r2SCAN gives CuAgIn2S2Se2 (P1) a lattice constant a of 5.805 Å, a lattice constant b of 5.809 Å, a lattice constant c of 7.080 Å, a density of 5.288 g/cm³ and a mean distance to the nearest neighbour of 2.413 Å.
r2SCAN+rVV10+SOC predicts that the titanium tin platinum selenide TiSnPtSe6 (P312) (at 1.5 gigapascals) (remark: doubtful: the gap is so narrow that the bands may be crossed or inverted) has a calculated band gap of 0.0 eV.
PBEsol on HSE06 bands + spin-orbit coupling gives cinnabar (HgS) (uniaxial strain ∥ [0001]: +0.75%) an electron mobility at 300 K (mean over directions) of 46.75 cm²/(V s), an electron mobility at 300 K (along the stress) of 63.19 cm²/(V s) and an electron mobility at 300 K (across the stress, on average) of 38.52 cm²/(V s). Experimentally, unstrained HgS (trigonal, P3121) has an electron mobility of 45 cm²/(V s) (300 K, Hall mobility).
HSE06 predicts that CdCo3O4 (P-4m2) (remark: not the ground state) has a magnetic moment of 1.1 μB per atom.